DFT results

Crystal  Symmetry  System  Theory  Remark  Result
tin sesquiselenide  P-3m1, No. 164  sheet, N = 2 layers  HSE06+D3(BJ)  -  electronic DOS in a window of about ±0.2 eV centered on the Fermi energy 0.317 states/eV per atom
ScOsGe  P-62m, No. 189  As(Ge) (next to 6 Os and 3 Sc), 1 of 9 replaced  LDA  -  electronic DOS in a window of about ±0.4 eV centered on the Fermi energy 0.355 states/eV per atom
Sc4Hf4BiAs3  I4mm  -  PET-OMAD-S (machine-learned potential)  -  volume per atom 20.4 Å³ per atom
MgAuSb  -  (110) film, approximately 11 Å thick, indexed in the ordered unit cell, with Sn on the outermost Mg sites  GGA-PBEsol  doubtful  electronic DOS in a window of about ±0.2 eV centered on the Fermi energy 0.279 states/eV per atom
Pd4AgSn  C2/m  (100) surface, 8.4 Å film  GGA-PBEsol  -  surface formation energy 1.66 J m⁻²
ZrFe2Zn20  Fd-3m, No. 227  -  HSE06  -  theoretical band gap Eg 0.00 eV
MgCdZnS3  C2, No. 5  Hg(Cd), 1 of 5 replaced  HSE06  -  theoretical largest energy gap near the Fermi level 2.892 eV; theoretical energy of the lowest unoccupied state relative to the highest occupied state 2.892 eV
IrO2  P42/mnm  -  r²SCAN  -  electronic DOS in a window of about ±0.4 eV centered on the Fermi energy 0.476 states/eV per atom
SrTi4O8  R-3m, No. 166  Y(Sr), 1 of 4 replaced  r2SCAN+SOC  -  substitution energy E_sub -0.01 eV
indium monotelluride  C2/m, No. 12  V(Te)^{0} (site 2 of 3), 36-atom simulation cell, In-rich chemical potentials  rVV10  -  defect formation energy 1.20 eV
YZn3N3  P6_3/mmc, No. 194  P(N) (6-fold site), 1 of 18 replaced  HSE06  -  unit-cell edge length a 3.432 Å; cell length c 17.40 Å; mean dopant–neighbour distance over the 6 closest atoms 2.514 Å; atomic volume change ΔΩ/Ω0 2.648 %
In4Se3S  Imm2, No. 44  -  sX-LDA  -  theoretical largest energy gap near the Fermi level 0.901 eV; theoretical energy of the lowest unoccupied state relative to the highest occupied state 0.901 eV